Simulation summary

Formula; System; Functional; Strain-induced change in total energy [meV/atom]; Average in-plane stress (σ_xx + σ_yy)/2 (tensile > 0) [GPa]
wurtzite gallium nitride; ε_biax = +1% in the (10-10) plane; DFT (r2SCAN); 2.839; 3.960